DFT results

With DFT (LDA), we obtain for InGa<sub>2</sub>AlSb<sub>2</sub>As<sub>2</sub> (space group Cm) a mixing energy relative to InGa<sub>2</sub>AlSb<sub>4</sub> and InGa<sub>2</sub>AlAs<sub>4</sub> in the Cm structure of 11.30 meV per atom.